Computed values

Formula & Symmetry & System & Functional & Remark & Result \\
\hline
ordered Sc0.125Al0.875N & Cm & Ce atom occupying an Al lattice site, ordered alloy, Wyckoff position 2a, coordinated by 4 N at an average distance of 1.91 Å & r2SCAN with HSE06 band edges & less sure for a partly filled d or f shell; the host's gap may be too narrow; not checked against measurements & (+/0) donor level above the valence band 2.83 eV; donor ionization energy (+/0) 2.51 eV; acceptor ionization energy (0/−) 4.91 eV; (0/−) acceptor level below the conduction band 0.43 eV \\
Si2CN4 & Aea2 & Pd atom occupying a C lattice site & DD-RSH-CAM & less sure for a partly filled d or f shell & (+/0) donor level above the valence band 2.25 eV; donor ionization energy (+/0) 5.21 eV; acceptor ionization energy (0/−) 3.98 eV; (0/−) acceptor level below the conduction band 3.48 eV; (−/2−) double acceptor level above the valence band 4.42 eV; (−/2−) double acceptor level below the conduction band 3.04 eV \\
cubic Sc2O3 & Ia-3 & Zr on Sc's site next to interstitial H, in its lowest form at each charge & r²SCAN & the pair may not be bound; one charge would lose its carrier to a band; not checked against measurements & (0/2−) transition level above the valence band 4.64 eV; pressure derivative of the (0/-2) level position above the valence-band maximum 19 meV/GPa; d[E_C − ε(0/-2)]/dP -10 meV/GPa \\
ordered Ga0.125Al0.875N & Cm & Ar interstitial, atomically ordered alloy & HSE06 & the carriers may be the host's own; a lower state may be missing; the guest may have taken a host atom's site; the host's gap may be too narrow; this method missed its lab check & (3+/2+) triple donor level above the valence band 0.90 eV; (3+/2+) triple donor level below the conduction band 4.33 eV \\
sapphire (Al2O3) & - & W interstitial, spin magnetic moments of 0 and 1 μB in charge states 0 and -1, respectively & HISS & one charge is never the lowest (negative U); this method missed its lab check & acceptor ionization energy (0/−) 8.14 eV; (0/−) acceptor level below the conduction band 1.30 eV \\
monoclinic ZrO2 & P2_1/c & Mn atom occupying a Zr lattice site, spin magnetic moments of 1 and 2 μB in charge states +2 and +1, respectively & HSE06 & the spin is unsure; may be a broken-symmetry spin state; the host itself traps this carrier about as well & (2+/+) double donor level above the valence band 0.42 eV; (2+/+) double donor level below the conduction band 4.87 eV \\
HfO2 & Pca21 & Mg on Hf's site next to Ta on Hf's site, in its lowest form at each charge & HSE06 & its two charges lie on unlike sites or axes; not checked against measurements & (−/2−) double acceptor level above the valence band 5.01 eV; pressure derivative of the (-1/-2) level position above the valence-band maximum 19 meV/GPa; d[E_C − ε(-1/-2)]/dP -11 meV/GPa \\
beta-Si3N4 & - & vacant N site adjacent to an Al atom occupying a Si lattice site, N site with Si coordination number 3 and average bond distance 1.73 Å, supercell moment 0 μB for charge 0, 1 μB for charge -1 & HSE06 & - & acceptor ionization energy (0/−) 3.57 eV; (0/−) acceptor level below the conduction band 2.20 eV \\
α-quartz SiO2 & P3221 & C on O's site next to S on O's site, in its lowest form at each charge & DD-r2SCAN & not checked against measurements & (+/0) donor level above the valence band 5.42 eV; pressure derivative of the (+1/0) level position above the valence-band maximum 52 meV/GPa; d[E_C − ε(+1/0)]/dP 77 meV/GPa \\
ordered In0.25Al0.75As & P-43m & Zn interstitial, atomically ordered alloy & HSE06 & a lower state may be missing; this method missed its lab check & (2+/0) transition level above the valence band 1.36 eV; (2+/0) transition level below the conduction band 0.79 eV \\
3R-MoS2 & - & Au atom occupying a Mo lattice site & r2SCAN+rVV10 with HSE06 band edges & spin-orbit coupling matters here, and is left out; less sure for a partly filled d or f shell & (+/0) donor level above the valence band 0.18 eV; donor ionization energy (+/0) 1.24 eV; acceptor ionization energy (0/−) 0.64 eV; (0/−) acceptor level below the conduction band 0.79 eV \\
BiSbTe3 & P2/m & Re atom occupying a Sb lattice site, atomically ordered alloy & HSE06 & an unsure finite-size correction; spin-orbit coupling matters here, and is left out; less sure for a partly filled d or f shell; this method missed its lab check & (+/0) donor level above the valence band 0.46 eV; donor ionization energy (+/0) 0.18 eV \\
Cd substituting for W in free-standing monolayer 2H-WS2 & - & - & rev-vdW-DF2 & such values missed their lab check & (+/0) donor level above the valence band 0.09 eV; donor ionization energy (+/0) 1.78 eV; (+1/0) transition level referenced to vacuum -5.84 eV; acceptor ionization energy (0/−) 1.09 eV; (0/−) acceptor level below the conduction band 0.77 eV; (0/-1) transition level referenced to vacuum -4.84 eV \\
Ir_i in amorphous Si2N2O & - & mean of per-cell minimum-energy sites & r2SCAN+rVV10 on r2SCAN geometries & not checked against measurements; a learned potential made the glass; the guest binds to a flaw of the glass in some cells; inside a band & (3+/2+) triple donor level above the valence band -1.06 eV; (2+/+) double donor level above the valence band -0.09 eV \\
ordered AlSb0.125As0.875 & F-43m & Mn atom occupying an Al lattice site, ordered alloy, 16e site, 3 As + 1 Sb neighbours at a mean 2.49 Å & HSE06 & less sure for a partly filled d or f shell; this method missed its lab check & acceptor ionization energy (0/−) 0.61 eV; (0/−) acceptor level below the conduction band 1.05 eV \\
zinc-blende CdTe & - & Sb atom occupying a Cd lattice site & DD-RSH-CAM & spin-orbit coupling matters here, and is left out; a lower state may be missing & (+/0) donor level above the valence band 1.53 eV; donor ionization energy (+/0) 0.43 eV \\